{"compound": "cadmium zinc oxide (CdZnO2)", "space_group": "Cmmm", "system": "Al substituting for Cd, on 1 of 8 sublattice sites", "method": "HSE06", "remark": "doubtful: it includes the strain energy of another functional's geometry", "energy of substitution [eV]": -4.18}
{"compound": "TeSeO4", "space_group": "Cc", "system": "Ti substituting for Se, 1 in 4", "method": "PBEsol", "energy of substitution [eV]": -6.45}
{"compound": "Rh-Pt compound RhPt5", "space_group": "P4/mmm", "system": "Cu substituting for Pt (site 3 of 3), on 1 of 45 sublattice sites", "method": "rev-vdW-DF2", "remark": "doubtful: it includes the strain energy of another functional's geometry", "energy of substitution [eV]": -0.14}
{"compound": "Sb8Se3", "space_group": "C2/m", "system": "Te substituting for Se (3-fold site), on 1 of 9 sublattice sites", "method": "PET-OMat-S (machine-learned potential)", "remark": "doubtful: it includes the strain energy of another functional's geometry", "energy of substitution [eV]": 0.11}
{"compound": "hafnium zirconium nitride (Hf3Zr5N8)", "space_group": "R-3m", "system": "Cl substituting for N (next to 3 Hf and 3 Zr), on 1 of 16 sublattice sites", "method": "r2SCAN+SOC", "remark": "doubtful: it includes the strain energy of another functional's geometry", "energy of substitution [eV]": 4.38}
{"compound": "indium gallium aluminum phosphide (In3Ga2Al3P8)", "space_group": "Cm", "system": "Cd substituting for In (site 2 of 3), on 1 of 6 sublattice sites", "method": "vdW-DF2", "remark": "doubtful: it includes the strain energy of another functional's geometry", "energy of substitution [eV]": 0.70}
{"compound": "cadmium cyanamide", "space_group": "R-3m", "system": "Zr substituting for Cd, on 1 of 8 sublattice sites", "method": "PET-OMAD-S (machine-learned potential)", "energy of substitution [eV]": -3.07}
{"compound": "PbClBr", "space_group": "Pnma", "system": "In substituting for Pb, on 1 of 8 sublattice sites", "method": "HSE06", "energy of substitution [eV]": 1.24}